{"formula": "As3Ga5InSb3", "sg": "#156", "case": "biaxial ε∥ = +2.4%, (0001) plane", "xc": "PET-MAD-S 1.6 (machine-learned potential)", "elastic strain energy [meV atom⁻¹]": 11.29, "average of the two in-plane principal stresses (tension taken as positive) [GPa]": 2.707}
{"formula": "Nb4S3Se5", "sg": "#156", "case": "uniaxially strained by +1.2% along [1-100]", "xc": "r2SCAN+D3(BJ)", "V/N [Å³ per atom]": 21}
{"formula": "HgSeSnTe", "sg": "#8", "xc": "B1WC", "calculated band gap [eV]": 0.9}
{"formula": "Ni6TaV", "sg": "#65", "case": "uniaxially strained by +3% along [100]", "xc": "PBEsol", "wavenumber of the lowest-lying optical phonon at the Brillouin zone centre (negative if imaginary) [1/cm]": 103.8}
{"formula": "CeFeGe3", "sg": "I4mm", "case": "at 5 GPa", "xc": "PET-OMat-S (machine-learned potential)", "V/N [Å³ per atom]": 17}
{"formula": "AsLa2Sb", "sg": "#123", "xc": "LDA", "formation energy per atom [eV per atom]": -1.4}
{"formula": "PdSn4", "sg": "#68", "xc": "r2SCAN+D3(BJ)+SOC", "density of electronic states g(E) within roughly 0.2 eV on either side of the Fermi level [states/eV per atom]": 0.322}
{"formula": "HfLuN", "sg": "#187", "case": "at the lattice parameters of ScHfN", "xc": "r2SCAN", "wavenumber of the lowest-lying optical phonon at the Brillouin zone centre (negative if imaginary) [1/cm]": 58.20}